With DD-r2SCAN, we obtain for carbon in an interstitial position in wurtzite AlN (spin magnetic moments of 2 and 1 μB in charge states 0 and -1, respectively, metastable in charge state 0) (remark: the spin is unsure; such values missed their lab check) an emission FWHM at 0 K for electron capture in charge state 0 of 0.61 eV and a FWHM at 0 K of the luminescence from hole capture by a centre of charge -1 of 0.59 eV.

Calculations on an O atom (bonded to 1 In and 2 Ga; 2.93 Å from the defect) at interstitial H (charge -1; as H on metal; nearest metals Ga at 1.6 Å, Ga at 2.2 Å, In at 2.2 Å, Ga at 2.8 Å and Zn at 3.0 Å) in a-InGaZnO4 obtained at a quenching rate of 270 K ps⁻¹ with DFT-r2SCAN (remark: such values missed their lab check; a learned potential made the glass; usually not the lowest form at this charge) yield a C_Q(¹⁷O) of 5.16 MHz and an asymmetry parameter η of the electric field gradient tensor of 0.88.

Calculations on an O atom (neighbours In at 2.11 Å (which has 5 O), In at 2.14 Å (6 O), In at 2.19 Å (5 O), In at 2.55 Å (5 O); 3.18 Å from the defect) at an O vacancy holding one H (charge +1; as H on metal; the missing O was bonded to 3 In; nearest metals In at 2.0 Å, In at 2.2 Å, In at 2.5 Å, Ga at 3.4 Å and In at 3.4 Å) in amorphous In-Ga-O with In:Ga = 1:1 with LAK on r2SCAN geometries (remark: such values missed their lab check; a learned potential made the glass; the sign means little, as η is near 1) yield a C_Q(¹⁷O) of -2.53 MHz and an asymmetry parameter η of the electric field gradient tensor of 0.95.

With r2SCAN+rVV10 on rescaled rev-vdW-DF2 geometries, we obtain for substitutional Ni on one Si site 4.5 Å below the Si-terminated CoSi2(111) surface (remark: the same calculation in rev-vdW-DF2 missed its lab check on pure metals; the thin clean slab is slightly more stable with its upper planes slid) a substitutional formation energy referenced to ferromagnetic solid Ni and to solid Si of 0.89 eV and an energy of segregation from the corresponding site 6.1 Å deep to this site (negative if favorable) of -0.01 eV.

With PBEsol ΔSCF on r2SCAN+rVV10 geometries, we obtain for a C atom (bonded to 3 H and Al) of intact adsorbed AlMe2Cl on clean TiN(100) slab (surface coverage 0.86 nm⁻²) (remark: not checked against measurements) a C 1s core-electron binding energy shift (ΔCEBE) relative to C attached to 3 H and Al in an isolated (CH3)2AlCl molecule, once the adsorbate-free surface's work function is added of -2.71 eV.

With transition-state theory on r2SCAN+rVV10, we obtain for the reaction O-H* + Hf(NMe2)4 → O-Hf(NMe2)3* + HNMe2 (Hf(NMe2)4 = tetrakis(dimethylamido)hafnium) at a full inhibitor layer of butyl(dimethylamino)dimethylsilane (bound by SiMe2(nBu)(NMe2) + H* → SiC6H15* + C2H7N; 2.1 per nm²) on amorphous SiO2 surface with an OH density of 4.1 nm⁻² (cell footprint 1.45 nm², gas pressure set to 10 Pa) (remark: not checked against measurements; from a constrained structure, not a true saddle; one patch of a glass that a learned potential made; the slab has a lower form; the true top may be higher; with estimated vibrations) an Arrhenius activation energy for reaction from the adsorbed state (250 °C) of 0.97 eV, a log10 of the forward prefactor in s⁻¹ at 250 °C, with the adsorbed state as the initial state of 9.9, a base-10 logarithm of the unimolecular rate constant from the adsorbed state in s⁻¹ at 250 °C of 0.5, a log kb (base 10, backward reaction, s⁻¹) at 250 °C of 1.1 and a log10 of the reaction probability per impingement at T = 250 °C of -11.7.

With ωB97M-V without VV10//ωB97X-D3(BJ), we obtain for gaseous SiF3(OSiH3) (name: trifluoro(siloxy)silane) a molecular dipole moment of 1.99 D.

Calculations on the dissociative attachment of a free electron to MoFCl4 (gas phase, products MoFCl3⁻ and Cl) with CCSD(T)//ωB97X-D3(BJ) (remark: not checked against measurements; a large triples correction) yield a thermochemical threshold at 0 K of -0.62 eV.

With r2SCAN with half a core hole, we obtain for an O atom (neighbours In at 2.10 Å (which has 5 O), In at 2.17 Å (5 O), In at 2.27 Å (5 O), In at 2.39 Å (6 O); 2.72 Å from the defect) at an O vacancy (charge 0; the missing O was bonded to 4 In; nearest metals In at 2.0 Å, In at 2.0 Å, In at 2.4 Å, In at 2.7 Å and In at 4.0 Å) in amorphous In2O3 (a-In2O3) (1 eV broadening, energies calibrated against the measured ZnO peak) (remark: such values missed their lab check; a learned potential made the glass; it may ionize in a larger cell) an O K-edge absorption onset at a cross section of 0.25 Mb of 531.12 eV, an O K-edge XAS centroid (528–548 eV) of 537.94 eV, a 1st peak energy in O K-XANES (of 3 peaks) of 533.6 eV, an E_peak (O K-edge XAS, 2nd of 3 peaks) of 537.9 eV and an O K-edge XANES peak position (peak 3 of 3) of 544.3 eV.

With r2SCAN+rVV10 on r2SCAN geometries, we obtain for a-SiOₓ, x = 1.5, with a single Ga interstitial (EF = (E_VBM + E_CBM)/2) (remark: not checked against measurements; the glass is a bond-switching model) a preferred charge state of 1 e.

With transition-state theory with Eckart tunneling on r2SCAN-D4//ωB97X-D3(BJ), we obtain for the protonolysis reaction MoO2I2(g) + HCl(g) → MoO2ClI(g) + HI(g) (remark: the same calculation in ωB97M-V missed its lab check on rates) a log10 rate constant (cm3 molecule-1 s-1, 100 °C, high-P limit) of -20.1, a log10 rate constant (cm3 molecule-1 s-1, 200 °C, high-P limit) of -18.7, a log10 rate constant (cm3 molecule-1 s-1, 300 °C, high-P limit) of -17.7 and a log10 rate constant (cm3 molecule-1 s-1, 400 °C, high-P limit) of -16.9.

Calculations on the gas-phase reaction Sc(Me-amd)3 → Sc(CH3NC(CH2)NCH3)(Me-amd) + HMe-amd (HMe-amd: N,N'-dimethylacetamidine, Me-amd: N,N'-dimethylacetamidinate) with ωB97M(2)//PBE0-D3(BJ) (remark: the same calculation in ωB97M-V missed its lab check on main-group barriers; the saddle lies below the separated products) yield a transition-state enthalpy relative to reactants at 298 K, one step of 172.9 kJ/mol.

Calculations on the band of the Ge-Si stretch of SiH3 bonded to Ge (mixed with the motion of the slab's own bonds; one mode per cell) at the reacting site after the step SiH4(g) → SiH3* + H* (at neighbouring atoms of two dimers in one row (bare Si and bare Ge)) on clean Si(001)-2×1 (2.4 nm² cell) with DFT-PBEsol (remark: not checked against measurements; the product may have lower forms) yield an IR intensity per cell with the field normal to the surface of 0.0 km/mol.

Calculations on gaseous ZrO(OH) (name: hydroxooxozirconium) with ωB97M-V//ωB97X-D3(BJ) yield a Zr 5s weight in the excess-electron MO of the relaxed anion of 70 %, a Zr 4d weight in the excess-electron MO of the relaxed anion of 16 %, a portion of the geometry-optimised anion's extra-electron orbital falling outside the shells occupied in the free atoms of 12 % and an rms radius of the anion orbital holding the extra electron after geometry relaxation of 2.4 Å.

Calculations on an ordered monolayer of the alkyne C6H10 (R-C≡CH → RCC* + ½ H2, R = butyl) on clean Ru(0001) single-crystal surface (4.54 molecules per square nanometre, with 2 in the computational cell) with r2SCAN+rVV10 on rev-vdW-DF2 geometries (remark: not checked against measurements) yield an average reaction energy per adsorbate (uncoated surface and gas as reference, negative = favourable) of -2.94 eV and a substrate workfunction (WF) before SAM deposition of 5.16 eV.

Calculations on boron in an interstitial position in m-HfO2 (lowest-energy configuration for each charge state) with DFT-r2SCAN (remark: not checked against measurements) yield a relaxation volume for q = +1, EF at the VBM of 4.8 Å³, a ΔV_rel (q = +1, EF = EC) of 5.7 Å³, a slope of defect formation energy vs. (001) biaxial tensile strain, charge state +1, Fermi level at VBM of -134 meV/% and a linear coefficient of E_f(ε) for uniaxial stress in the [100] direction, ε > 0 in tension, charge state +1, εF at the VBM of -53 meV/%.